Calculated properties

compound & system & theory & remark & Bader charge on the attacked As atom [e] & Bader charge on the leaving Se atom [e] & Bader charge q of the F from the incoming molecule [e] & QTAIM charge of the transferred H atom [e] \\
\hline
glassy As$_2$Se$_3$ & reaction As-Se + HF → As-F + H-Se of one molecule with one As-Se bond, unreacted molecule beside one As–Se bond (2.49 Å, chosen for a low saddle-point energy), As under attack 3-fold coordinated by Se, leaving Se 2-fold by As at 90° to the bond & r2SCAN+rVV10 & a learned potential made the glass & 0.61 & -0.44 & -0.80 & 0.69 \\